First-principles data

We ran RPBE on the (001) surface of FeSi-type RuSi (P213) (7.0 Å film) (remark: doubtful: it includes the strain energy of another functional's geometry) and found that its specific surface energy is 1.9 J m⁻².

We ran PW91 on a trigonal FeMo2(11-20) slab (#164) (10.9 Å film) (remark: doubtful: it includes the strain energy of another functional's geometry) and found that its specific surface energy is 2.6 J m⁻².

We ran PBE+D3(BJ) on a freestanding sheet of tetragonal Pd5AlI2 (#139) (2 layers) and found that its energy of cleavage is 0.6 J m⁻².

When the (11-20) surface of Sn5SeTe4 (R-3m) (4.4 Å film) is calculated with DFT (PBEsol), the average nearest-neighbour interatomic distance is 2.874 Å, the film thickness measured between the outermost atomic centers is 2.271 Å and the shortest interatomic distance is 2.744 Å.

When orthorhombic cobalt monophosphide is calculated with MS2 (remark: doubtful: it includes the strain energy of another functional's geometry), the heat of formation is -0.5 eV per atom. When it is measured, the formation enthalpy is -35 kcal/mol (298 K).

When a rhombohedral LiGdSe2(11-20) slab (#166) (4.1 Å film) is calculated with DFT (PBEsol), the average nearest-neighbour interatomic distance is 2.553 Å, the film thickness measured between the outermost atomic centers is 2.248 Å and the shortest interatomic distance is 2.508 Å.

When monoclinic HfSnS2Se2 (#12) is calculated with MACE-MPA-0 (machine-learned potential) (remark: doubtful: it includes the strain energy of another functional's geometry), the heat of formation is -0.8 eV per atom.

When a (100)-oriented surface of tetragonal hafnium oxide (HfO2) (#137) (21.6 Å film) is calculated with DFT (PBE), the theoretical VBM–CBM gap is 3.8 eV. Measurements on HfO2 (phase not stated) find a band gap of 6.0 eV (gate dielectric).

We ran DFT (PBE) on monoclinic WMo4 (#12) and found that its near-Fermi-level density of states (DOS, window half-width ≈ 0.2 eV) is 0.608 states/eV per atom.

When the (110) surface of SnGe (F-43m) (4.3 Å film, hydrogen-capped) is calculated with PBE+D3(BJ), the electron affinity χ is 3.4 eV.

When Mg substituting for Cu in CuAg3Cl4 (P-43m) (1 in 4) is calculated with DFT (PBE), the cell parameter a is 5.931 Å, the mean dopant–neighbour distance over the 4 closest atoms is 2.388 Å and the relative change in volume per atom is 2.222 %.

We ran r2SCAN+rVV10 on silicon at the boron position in a sheet of boron nitride (BN) (1 in 16) and found that its ionisation energy is 4.8 eV.

We ran DFT (PBEsol) on fcc nickel and found that its electronic DOS g(EF) is 1.766 states/eV per atom, its average Fermi velocity is 2.820 10⁵ m/s, its spin polarization ratio near the Fermi energy is -80.56 % and its maximum local spin moment is 0.668 Bohr magnetons. In the lab, it shows an ordered moment of 0.6 μB (fcc, for Ni, 0 K, neutron diffraction).

When Sb substituting for Se in Hg4Te3Se (P-43m) (1 in 4) is calculated with vdW-DF-cx (remark: doubtful: it includes the strain energy of another functional's geometry), the substitutional energy is 1.1 eV.

When monoclinic Li3AlGa2S6 (#5) is calculated with r2SCAN+D3(BJ)-ATM (remark: doubtful: it includes the strain energy of another functional's geometry), the heat of formation is -1.1 eV per atom.

We ran PET-OMAD-S (machine-learned potential) on trigonal Al3GaN2P2 (#156) (remark: doubtful: the cell and its end members may not have kept one structure) and found that its mixing energy relative to Al2NP and Ga2NP in the P3m1 structure is 29.87 meV/atom.